Computed values

Task: estimate the rev-vdW-DF2 result for 2-atom Al cluster on H-passivated Si(111) with one H per surface Si atom (lowest-lying isomer found, unreacted with the support) (remark: the same calculation in r2SCAN+rVV10 missed its lab check; the intact adatom is only metastable; rests on an intact structure that is metastable against reacting with the surface).
Answer: energy released per atom when isolated adatoms aggregate into the cluster (positive if exothermic) 0.42 eV and adatom detachment energy (one atom, final state an isolated adatom) 0.83 eV

Task: estimate the GGA-PBEsol result for a cluster of 6 Ni atoms on a single layer of 1T-PtSe2 (lowest-lying isomer found, unreacted with the support) (remark: the same calculation in r2SCAN+rVV10 missed its lab check; a larger cell may hold a lower, longer shape; rests on an intact structure that is metastable against reacting with the surface; a cluster changed between flat and heaped in this method; the flat form isn't level).
Answer: energy released per atom when isolated adatoms aggregate into the cluster (positive if exothermic) 0.35 eV, adatom detachment energy (one atom, final state an isolated adatom) 0.80 eV, formation energy per atom relative to the bulk metal 1.54 eV, binding energy per atom relative to free atoms (positive = bound) 3.92 eV, dissociation energy into adsorbed 4-atom and 2-atom clusters 1.47 eV and dissociation energy into adsorbed 3-atom and 3-atom clusters 1.20 eV

Q: What does GGA-PBEsol give for Re ad-cluster of 2 atoms on Ag(111) (lowest-lying isomer found, unreacted with the support) (remark: the same calculation in r2SCAN+rVV10 missed its lab check)?
A: The energy released per atom when isolated adatoms aggregate into the cluster (positive if exothermic) is 1.85 eV, the adatom detachment energy (one atom, final state an isolated adatom) is 3.69 eV, the formation energy per atom relative to the bulk metal is 4.47 eV and the binding energy per atom relative to free atoms (positive = bound) is 4.32 eV.

Q: What does HSE06+D3(BJ)//r2SCAN+rVV10 give for a 6-atom In cluster on monolayer MoSe2 (lowest form found, unreacted with the surface) (remark: the same calculation in r2SCAN+rVV10 missed its lab check; a larger cell may hold a lower, longer shape)?
A: The energy released per atom when isolated adatoms aggregate into the cluster (positive if exothermic) is 0.43 eV, the binding energy per atom relative to free atoms (positive = bound) is 1.96 eV and the dissociation energy into adsorbed 4-atom and 2-atom clusters is 1.19 eV.

Q: What does GGA-PBEsol give for a 2-atom Mn cluster on the bare TiC(100) surface (lowest-lying isomer found, unreacted with the support) (remark: the same calculation in r2SCAN+rVV10 missed its lab check)?
A: The energy released per atom when isolated adatoms aggregate into the cluster (positive if exothermic) is 0.47 eV, the adatom detachment energy (one atom, final state an isolated adatom) is 0.93 eV and the binding energy per atom relative to free atoms (positive = bound) is 2.93 eV.

Task: estimate the GGA-PBEsol result for Fe ad-cluster of 4 atoms on Ti(0001) (lowest-lying isomer found, unreacted with the support) (remark: the same calculation in r2SCAN+rVV10 missed its lab check; includes a change of the slab's own moment; the program warned about an electronic state; the slab's magnetism may be an artefact; its magnetic state differs between methods).
Answer: energy released per atom when isolated adatoms aggregate into the cluster (positive if exothermic) 0.04 eV, formation energy per atom relative to the bulk metal 0.35 eV, binding energy per atom relative to free atoms (positive = bound) 5.30 eV and dissociation energy into adsorbed 2-atom and 2-atom clusters 0.35 eV

Q: What does r2SCAN+rVV10 give for a 4-atom Pt cluster on the hydroxylated m-HfO2 (-111) surface, with terminal and bridging OH coverages of 2.3 and 2.3 nm⁻² (lowest-lying isomer found, unreacted with the support) (remark: this method missed its lab check)?
A: The energy released per atom when isolated adatoms aggregate into the cluster (positive if exothermic) is 0.42 eV, the adatom detachment energy (one atom, final state an isolated adatom) is 1.07 eV, the formation energy per atom relative to the bulk metal is 1.81 eV and the binding energy per atom relative to free atoms (positive = bound) is 4.30 eV.

Task: estimate the rev-vdW-DF2 result for a supported cluster of 6 bismuth atoms on bare β-Si3N4(0001) (lowest-lying isomer found, unreacted with the support) (remark: the same calculation in r2SCAN+rVV10 missed its lab check; a larger cell may hold a lower, longer shape; the surface is metastable, as it has a lower form).
Answer: energy released per atom when isolated adatoms aggregate into the cluster (positive if exothermic) 0.75 eV, adatom detachment energy (one atom, final state an isolated adatom) 1.40 eV, binding energy per atom relative to free atoms (positive = bound) 3.80 eV, dissociation energy into adsorbed 4-atom and 2-atom clusters 0.36 eV and dissociation energy into adsorbed 3-atom and 3-atom clusters 0.25 eV

Q: What does GGA-PBEsol give for a 6-atom Re cluster on the bare MgO(100) surface (lowest-lying isomer found, unreacted with the support) (remark: the same calculation in r2SCAN+rVV10 missed its lab check)?
A: The energy released per atom when isolated adatoms aggregate into the cluster (positive if exothermic) is 4.39 eV, the adatom detachment energy (one atom, final state an isolated adatom) is 6.94 eV, the formation energy per atom relative to the bulk metal is 3.16 eV, the binding energy per atom relative to free atoms (positive = bound) is 5.63 eV, the dissociation energy into adsorbed 4-atom and 2-atom clusters is 7.64 eV and the dissociation energy into adsorbed 3-atom and 3-atom clusters is 9.05 eV.

Q: What does r2SCAN+rVV10 give for a cluster of 6 In atoms on a single layer of 1T-SnS2 (lowest-lying isomer found, unreacted with the support) (remark: this method missed its lab check; a larger cell may hold a lower, longer shape; rests on an intact structure that is metastable against reacting with the surface)?
A: The energy released per atom when isolated adatoms aggregate into the cluster (positive if exothermic) is -0.10 eV, the adatom detachment energy (one atom, final state an isolated adatom) is 0.27 eV, the binding energy per atom relative to free atoms (positive = bound) is 2.27 eV, the dissociation energy into adsorbed 4-atom and 2-atom clusters is 0.14 eV and the dissociation energy into adsorbed 3-atom and 3-atom clusters is 0.09 eV.

Q: What does GGA-PBEsol give for a 2-atom nickel cluster on the bare (110) surface of rutile TiO2 (lowest-lying isomer found, unreacted with the support) (remark: the same calculation in r2SCAN+rVV10 missed its lab check; depends on the slab's thickness)?
A: The energy released per atom when isolated adatoms aggregate into the cluster (positive if exothermic) is 0.16 eV, the adatom detachment energy (one atom, final state an isolated adatom) is 0.32 eV, the formation energy per atom relative to the bulk metal is 2.12 eV and the binding energy per atom relative to free atoms (positive = bound) is 3.34 eV.

Q: What does HSE06+D3(BJ)//r2SCAN+rVV10 give for Al2 supported on trimethylsilylated α-cristobalite SiO2(101) with OSiMe3 and OH surface densities of 2.4 and 2.4 nm⁻², respectively (lowest-lying isomer found, unreacted with the support) (remark: the same calculation in r2SCAN+rVV10 missed its lab check; may include a change of the surface itself; an atom lies within the surface; includes the cost of raising sunken adatoms to the surface)?
A: The energy released per atom when isolated adatoms aggregate into the cluster (positive if exothermic) is 0.26 eV and the adatom detachment energy (one atom, final state an isolated adatom) is 0.52 eV.

Q: What does rev-vdW-DF2 give for a 5-atom Ni cluster on monolayer MoTe2 (lowest form found, unreacted with the surface) (remark: the same calculation in r2SCAN+rVV10 missed its lab check; an atom lies within the surface; includes the cost of raising sunken adatoms to the surface; rests on an intact structure that is metastable against reacting with the surface)?
A: The energy released per atom when isolated adatoms aggregate into the cluster (positive if exothermic) is -0.65 eV and the adatom detachment energy (one atom, final state an isolated adatom) is -2.57 eV.

Task: estimate the r2SCAN+rVV10 result for a 2-atom Pd cluster on bare C54-TiSi2(001) (lowest form found, including any reaction with the surface) (remark: this method missed its lab check; may include a change of the surface itself; it reacts with the surface, and a lower structure may well be missing; the thin slab distorts; the surface is metastable, as it has a lower form).
Answer: energy released per atom when isolated adatoms aggregate into the cluster (positive if exothermic) -0.34 eV and binding energy per atom relative to free atoms (positive = bound) 5.24 eV

Q: What does GGA-PBEsol give for Mg_4 on O-terminated TiN(111), O filling every site of the next N layer (lowest-lying isomer found, unreacted with the support) (remark: the same calculation in r2SCAN+rVV10 missed its lab check; an idealized termination)?
A: The energy released per atom when isolated adatoms aggregate into the cluster (positive if exothermic) is -0.38 eV, the adatom detachment energy (one atom, final state an isolated adatom) is -0.80 eV, the formation energy per atom relative to the bulk metal is -0.53 eV, the binding energy per atom relative to free atoms (positive = bound) is 2.25 eV and the dissociation energy into adsorbed 2-atom and 2-atom clusters is -0.48 eV.

Task: estimate the RPBE result for a 2-atom Au cluster on the bare NiAl(110) surface (lowest-lying isomer found, unreacted with the support) (remark: the same calculation in r2SCAN+rVV10 missed its lab check).
Answer: energy released per atom when isolated adatoms aggregate into the cluster (positive if exothermic) 0.01 eV, adatom detachment energy (one atom, final state an isolated adatom) 0.03 eV, formation energy per atom relative to the bulk metal -0.16 eV and binding energy per atom relative to free atoms (positive = bound) 2.62 eV

Task: estimate the r2SCAN+rVV10 result for a 6-atom Zn cluster on graphene (lowest form found, unreacted with the surface) (remark: this method missed its lab check; a larger cell may hold a lower, longer shape).
Answer: energy released per atom when isolated adatoms aggregate into the cluster (positive if exothermic) 0.34 eV, adatom detachment energy (one atom, final state an isolated adatom) 0.42 eV, formation energy per atom relative to the bulk metal 1.20 eV, binding energy per atom relative to free atoms (positive = bound) 0.48 eV, dissociation energy into adsorbed 4-atom and 2-atom clusters 0.65 eV and dissociation energy into adsorbed 3-atom and 3-atom clusters 1.01 eV

Task: estimate the GGA-PBEsol result for Re ad-cluster of 2 atoms on Pt(111) (lowest-lying isomer found, unreacted with the support) (remark: the same calculation in r2SCAN+rVV10 missed its lab check).
Answer: energy released per atom when isolated adatoms aggregate into the cluster (positive if exothermic) 0.58 eV, adatom detachment energy (one atom, final state an isolated adatom) 1.16 eV, formation energy per atom relative to the bulk metal 2.42 eV and binding energy per atom relative to free atoms (positive = bound) 6.37 eV

Q: What does r2SCAN+rVV10 give for a 2-atom manganese cluster on oxygen-covered Ru(0001) (1/4 monolayer, hcp hollows, 2×2) (lowest-lying isomer found, unreacted with the support) (remark: this method missed its lab check; rests on an intact structure that is metastable against reacting with the surface; the slab's magnetism may be an artefact)?
A: The energy released per atom when isolated adatoms aggregate into the cluster (positive if exothermic) is 0.17 eV, the adatom detachment energy (one atom, final state an isolated adatom) is 0.35 eV and the binding energy per atom relative to free atoms (positive = bound) is 3.40 eV.

Q: What does GGA-PBEsol give for a 2-atom Au cluster on bare RuAl(110) (lowest form found, unreacted with the surface) (remark: the same calculation in r2SCAN+rVV10 missed its lab check)?
A: The energy released per atom when isolated adatoms aggregate into the cluster (positive if exothermic) is 0.11 eV, the adatom detachment energy (one atom, final state an isolated adatom) is 0.21 eV, the formation energy per atom relative to the bulk metal is 0.01 eV and the binding energy per atom relative to free atoms (positive = bound) is 3.73 eV.

Task: estimate the HSE06+D3(BJ)//r2SCAN+rVV10 result for a 2-atom Ta cluster on the bare GaN(10-10) surface (lowest-lying isomer found, unreacted with the support) (remark: the same calculation in r2SCAN+rVV10 missed its lab check; the intact adatom is only metastable; rests on an intact structure that is metastable against reacting with the surface).
Answer: energy released per atom when isolated adatoms aggregate into the cluster (positive if exothermic) -0.25 eV and adatom detachment energy (one atom, final state an isolated adatom) -0.50 eV

Task: estimate the r2SCAN+rVV10 result for Sb ad-cluster of 2 atoms on Rh(111) (lowest-lying isomer found, unreacted with the support) (remark: this method missed its lab check; the slab's magnetism may be an artefact).
Answer: energy released per atom when isolated adatoms aggregate into the cluster (positive if exothermic) 0.00 eV, adatom detachment energy (one atom, final state an isolated adatom) -0.01 eV and binding energy per atom relative to free atoms (positive = bound) 4.77 eV

Task: estimate the GGA-PBEsol result for Zn ad-cluster of 4 atoms on Ir(111) (lowest-lying isomer found, unreacted with the support) (remark: the same calculation in r2SCAN+rVV10 missed its lab check; a larger cell may hold a lower, longer shape).
Answer: energy released per atom when isolated adatoms aggregate into the cluster (positive if exothermic) 0.10 eV, adatom detachment energy (one atom, final state an isolated adatom) 0.07 eV, formation energy per atom relative to the bulk metal -0.45 eV, binding energy per atom relative to free atoms (positive = bound) 2.04 eV and dissociation energy into adsorbed 2-atom and 2-atom clusters 0.36 eV

Q: What does HSE06+D3(BJ)//r2SCAN+rVV10 give for Sn_4 cluster on 1L-WS2 (lowest-lying isomer found, unreacted with the support) (remark: the same calculation in r2SCAN+rVV10 missed its lab check; the flat form isn't level)?
A: The energy released per atom when isolated adatoms aggregate into the cluster (positive if exothermic) is 1.45 eV, the binding energy per atom relative to free atoms (positive = bound) is 2.65 eV and the dissociation energy into adsorbed 2-atom and 2-atom clusters is 2.41 eV.